compound & space group & case & method & remark & result \\
\hline
zircon-type VErO$_{4}$ & - & electrons & HSE06 & - & Seebeck coefficient at 300 K and a carrier concentration of 1e+18 cm⁻³ -509 μV/K; Seebeck coefficient at 300 K and a carrier concentration of 1e+19 cm⁻³ -313 μV/K; Seebeck coefficient at 300 K and a carrier concentration of 1e+20 cm⁻³ -135 μV/K; Seebeck coefficient at 300 K and a carrier concentration of 1e+21 cm⁻³ -36 μV/K \\
magnesium scandium chromium sulfide (Mg$_{2}$Sc$_{3}$CrS$_{8}$) & R$\bar{3}$m & - & r2SCAN & - & rms displacement of Mg along c at 298 K 0.095 Å; Mg RMS displacement ⊥ c at 298 K 0.101 Å; rms displacement of Sc along c at 298 K 0.098 Å; Sc RMS displacement ⊥ c at 298 K 0.094 Å; rms displacement of Cr along c at 298 K 0.081 Å; Cr RMS displacement ⊥ c at 298 K 0.086 Å \\
AuSbP$_{2}$O$_{8}$ & C2/m & - & HSE06 & - & optical permittivity ε$_{opt}$ 2.75; index of refraction (n) 1.66; optical birefringence 0.115; normal-incidence reflectance below the band gap 0.061; electronic contribution to the polarizability 15.8 Å³ per formula unit \\
Péligot's salt (CrKO$_{3}$Cl) & - & - & r2SCAN & without LO-TO splitting & highest optical phonon frequency at Γ 1027 cm^-1 \\
copper tantalum vanadium telluride (Cu$_{6}$TaVTe$_{8}$) & P$\bar{4}$m2 & - & r2SCAN+rVV10 and r2SCAN & - & stiffness coefficient c$_{11}$ 69.9 GPa; stiffness coefficient c$_{12}$ 20.8 GPa; stiffness coefficient c$_{13}$ 22.7 GPa; stiffness coefficient c$_{33}$ 67.7 GPa; stiffness coefficient c$_{44}$ 24.2 GPa; stiffness coefficient c$_{66}$ 22.3 GPa \\
Ca$_{2}$AsI & R$\bar{3}$m & - & r2SCAN+rVV10 & without LO-TO splitting & highest optical phonon frequency at Γ 237 cm^-1 \\
NaYO2 & C2/c & electrons & r2SCAN + spin-orbit coupling & - & peak τ-scaled power factor σS²/τ at 300 K 15 ×10¹⁰ W/(m K² s); peak τ-scaled power factor σS²/τ at 600 K 42 ×10¹⁰ W/(m K² s); peak τ-scaled power factor σS²/τ at 900 K 67 ×10¹⁰ W/(m K² s) \\
Sc$_{4}$GeSe$_{3}$ & I4/mmm & - & r2SCAN & - & electrical resistivity along the a axis at 300 K 22 micro-ohm cm; resistivity parallel to c at 300 K 30 micro-ohm cm \\